VSn2PtS8 [P2/m]
functional: OFR2
density of states within about 0.4 eV of the Fermi energy: 0.291 states/eV per atom
electron spin polarization in an energy window around EF: 54.69 %
highest spin moment of any atom: 1.199 μ_B